Calculated properties

tetragonal Ga$_{6}$AgSr (space group No. 123), (1 1 2) facet by r2SCAN -> specific surface energy 0.86 J m-2
orthorhombic TiLa$_{2}$O$_{5}$ (space group No. 62), (0 1 0) facet by r2SCAN+U -> specific surface energy 0.86 J m-2
monoclinic Zr$_{3}$Mg$_{2}$N$_{5}$ (space group No. 12), (1 0 0) facet by r2SCAN -> specific surface energy 1.65 J m-2
orthorhombic antimony selenobromide (space group No. 62), (1 0 3) facet by r2SCAN+D4 -> specific surface energy 0.23 J m-2
MnCo5Pt4 (space group C2), (201) surface by r2SCAN -> specific surface energy 1.94 J m-2
LaCuSb (space group P63/mmc), (10-14) surface by r2SCAN -> specific surface energy 0.84 J m-2
TaWN (space group P4/nmm), (001) surface by r2SCAN+rVV10 -> specific surface energy 1.86 J m-2
La4Al3O10 (space group I4/mmm), (001) surface by r2SCAN -> specific surface energy 0.94 J m-2
monoclinic PtZn$_{2}$O$_{4}$ (space group No. 8), (1 1 $\bar{1}$) facet by r2SCAN (remark: may be polar) -> specific surface energy 1.54 J m-2
monoclinic HgCu$_{2}$SiTe$_{2}$S$_{2}$ (space group No. 5), (1 0 1) facet by r2SCAN -> specific surface energy 0.34 J m-2
Tb5Ag2Sb (space group Fmmm), (131) surface by r2SCAN+rVV10 -> specific surface energy 1.19 J m-2
W2MoCl6 (space group Cmce), (201) surface by r2SCAN+rVV10 -> specific surface energy 0.27 J m-2
cubic PtP$_{4}$F$_{12}$ (space group No. 217), (4 1 1) facet by r2SCAN+rVV10 -> specific surface energy 0.12 J m-2
orthorhombic NiFe$_{2}$Tb$_{2}$Si$_{5}$ (space group No. 72), (1 2 1) facet by r2SCAN -> specific surface energy 1.66 J m-2
orthorhombic CsCd$_{2}$F$_{5}$·2H$_{2}$O (space group No. 71), (0 1 1) facet by r2SCAN+rVV10 -> specific surface energy 0.45 J m-2
monoclinic Ag$_{2}$BaGeSeS$_{3}$ (space group No. 8), (2 2 $\bar{1}$) facet by r2SCAN -> specific surface energy 0.34 J m-2
orthorhombic InNaTe (space group No. 63), (1 1 0) facet by r2SCAN -> specific surface energy 0.34 J m-2
tetragonal ordered Pa$_{2}$Se$_{0.5}$S$_{0.5}$ (space group No. 129), (0 0 1) facet by r2SCAN+D4 -> specific surface energy 0.42 J m-2
triclinic NiBF$_{5}$ (space group No. 2), (1 0 0) facet by r2SCAN+U+rVV10 -> specific surface energy 0.38 J m-2
Y8AgIn7O24 (space group P-1), (011) surface by r2SCAN -> specific surface energy 1.22 J m-2
type-I clathrate germanium, (1 0 0) facet by r2SCAN -> specific surface energy 0.93 J m-2; vs observed: Ge (Fd-3m): surface energy = 1.06 J/m² ({111} implied)
rhombohedral Cu$_{3}$Co$_{4}$Hf$_{4}$Mg$_{3}$Sb$_{7}$ (space group No. 146), (3$\bar{1}$$\bar{2}$4) facet, no spin by r2SCAN (remark: may be polar) -> specific surface energy 1.45 J m-2
triclinic C$_{12}$As$_{4}$N$_{12}$BrF$_{31}$ (space group No. 1), (1 0 $\bar{2}$) facet by r2SCAN+rVV10 -> specific surface energy 0.11 J m-2
tetragonal BiTiZr (space group No. 139), (1 1 6) facet by r2SCAN+rVV10 -> specific surface energy 1.40 J m-2
tetragonal Nb$_{8}$Cs$_{3}$O$_{12}$ (space group No. 107), (0 0 1) facet by PBEsol -> specific surface energy 0.07 J m-2
orthorhombic Al$_{2}$InSb$_{3}$ (space group No. 21), (1 3 0) facet by r2SCAN+rVV10 -> specific surface energy 0.68 J m-2
tetragonal PdNiTe (space group No. 129), (1 0 0) facet, no spin by r2SCAN+rVV10 (remark: perhaps lowered by a distortion) -> specific surface energy 0.70 J m-2
cubic NiCu$_{2}$Si (space group No. 216), (3 3 1) facet, no spin by r2SCAN -> specific surface energy 1.58 J m-2
trigonal PtPdBa$_{2}$ (space group No. 164), (10$\bar{1}$2) facet by r2SCAN -> specific surface energy 0.64 J m-2
tetragonal PdRb$_{2}$H$_{4}$ (space group No. 136), (1 0 0) facet by r2SCAN -> specific surface energy 0.21 J m-2
CsGaSe2-mC64 (space group C2/c), (001) surface by r2SCAN+rVV10 -> specific surface energy 0.27 J m-2
ZrTiN2 (space group P63/mmc), (20-21) surface by r2SCAN -> specific surface energy 2.05 J m-2